[DD-PBE0 on HSE06 geometries] GaN, Li–Mg defect pair (LiGa–MgGa), charge -1, spin 1, about Cs symmetry, nucleus: Ga with 4 N at 1.95 Å, 5.99 Å from the atom with the most spin (remark: the isotropic part lacks core polarization): isotropic ⁶⁹Ga hyperfine coupling a = -6.06 MHz, axial ⁶⁹Ga hyperfine coupling b (A∥ = a + 2b) = 0.26 MHz